low-density a-InGaZnO$_{4}$ (ρ = 5.24 g/cm³), In atom (bonded to 5 O at 2.09 to 2.22 Å), non-defective cell, melt-quench realization 4 by DFT-r2SCAN (remark: such values missed their lab check, which had only other elements; a learned potential made the glass) => quadrupole coupling C_Q of ¹¹⁵In 224 MHz, field-gradient asymmetry η 0.56